| Compound | System | Method | Remark | Substitution energy E_sub [eV] |
|---|---|---|---|---|
| B2 PdIn | Sb_In, substitution level 1/16 | LDA | doubtful: it includes the strain energy of another functional's geometry | 0.7 |